At the r2SCAN+rVV10 level, monoclinic Cs2Hg2P2Se6 in C2/m shows a shortest P–Se distance of 2.16 Å, a shortest Hg–Se distance of 2.67 Å and a shortest Cs–Se distance of 3.64 Å.